Calculated properties

formula & space group & case & functional & density of states N(E) averaged over approximately E$_{F}$ ± 0.2 eV [states/eV per atom] \\
\hline
Sr2Pb3 & P4/mbm & - & optB88-vdW & 0.575 \\
tetragonal WSi2 & I4/mmm & (001) surface, 11.8 Å film & PBEsol & 0.539 \\